Computed values

hexagonal NbWS4 (P-6m2, No. 187), (0001)-plane biaxial strain: +1%
functional: PBE+D3(BJ)
volume: 18.4 Å³ per atom

trigonal In4GaAlN6 (P3m1, No. 156)
functional: GFN1-xTB (tight binding)
remark: without LO-TO splitting
highest zone-center phonon: 514 cm⁻¹

Hf2ZrNbO8 (Amm2)
functional: SCAN
remark: doubtful
density of states within about 0.4 eV of the Fermi level: 0.305 states/eV per atom

SnPbSi6 (R3m)
functional: PET-MAD-S 1.6 (machine-learned potential)
volume: 24.0 Å³ per atom

rock salt lithium chloride (Fm-3m, No. 225), (110) in-plane biaxial strain of +4.5%, no out-of-plane cell relaxation
functional: PBEsol
static dielectric constant: 20.4
expt.: unstrained LiCl (Fm-3m): static permittivity = 12 (table mostly at 300 K)

cubic Ca2AlVO6 (Fm-3m, No. 225), under 6 GPa
functional: PBE
remark: doubtful
electron effective mass: 1.14 electron masses

rhombohedral CdZnSn2O6 (R3, No. 146), (10-10)-plane biaxial strain: +1.5%
functional: LDA
mean in-plane stress, positive in tension: 3.211 GPa

trigonal Hf3SSe5 (P3m1, No. 156), under 4 GPa
functional: PBE+D3(BJ)
volume: 21.8 Å³ per atom

rock-salt GaN (Fm-3m)
functional: PBEsol
bulk modulus: 232 GPa
expt.: bulk modulus = 208 GPa (NaCl type, high-pressure phase, equation-of-state fit, high-pressure X-ray diffraction)

rhombohedral PbSiC2 (R3m, No. 160)
functional: PBEsol
formation energy: 0.83 eV per atom

Sm2YCdZn4 (R-3m), -2% uniaxial strain along [0001]
functional: LDA
lattice constant a: 4.873 Å
lattice constant c: 23.53 Å
density: 7.859 g/cm³
mean distance to the nearest neighbour: 2.896 Å
shortest distance from Y to its first shell of neighbours: 2.949 Å
longest distance from Y to its first shell of neighbours: 2.999 Å

InAl2As2Sb (Imm2)
functional: MACE-MPA-0+D3(BJ) (machine-learned potential)
shear modulus (Hill average): 25.10 GPa
Young's modulus (Hill average): 66.79 GPa

rhombohedral Ti4C3N (R-3m, No. 166), in the unit cell of Hf4C3N
functional: PBEsol
density of states within about 0.2 eV of the Fermi level: 0.241 states/eV per atom

Cs2Ge2Cl3Br3 (Cm)
functional: PBE
remark: doubtful: it includes the strain energy of another functional's geometry
formation energy: -1.26 eV per atom

tetragonal Pb2HfTaO6 (P4/mmm, No. 123)
functional: r2SCAN
remark: doubtful: it includes the strain energy of another functional's geometry
formation energy: -2.55 eV per atom

trigonal IrPt (P-3m1, No. 164)
functional: MACE-MPA-0 (machine-learned potential)
volume: 15.1 Å³ per atom

AsI3 (R-3), +1% uniaxial strain along [1-100]
functional: r2SCAN+D3(BJ)
electron effective mass: 0.73 electron masses

orthorhombic Fe2CoPt (Pmm2, No. 25), (001) in-plane biaxial strain of +1.6%, no out-of-plane cell relaxation
functional: PBE+rVV10L
density of states within about 0.4 eV of the Fermi level: 0.727 states/eV per atom
spin polarisation near the Fermi level: -54.92 %
largest spin moment on one atom: 2.912 μB

hexagonal SnMgSSe (P-6m2, No. 187), under 4 GPa
functional: rev-vdW-DF2
volume: 22.3 Å³ per atom

monoclinic zinc tin trioxide (ZnSnO3) (C2/m, No. 12), under uniaxial strain of +3.6% in the [010] direction
functional: r2SCAN
energy relative to the unstrained cell: 10.98 meV/atom
uniaxial stress, positive in tension: 7.937 GPa

B1 lanthanum monoantimonide, (001) in-plane biaxial strain of +2%, no out-of-plane cell relaxation
functional: PBE
energy relative to the unstrained cell: 11.29 meV/atom
mean in-plane stress, positive in tension: 2.475 GPa

Al2B2N3Sb (Pmm2)
functional: PBE+D3
volume: 14.5 Å³ per atom

cubic Ni2ZnC (Fm-3m, No. 225)
functional: PET-OMat-S (machine-learned potential)
formation energy: 0.85 eV per atom

cubic Sr2SbPO6 (Fm-3m, No. 225)
functional: MACE-MPA-0 (machine-learned potential)
bulk modulus: 131 GPa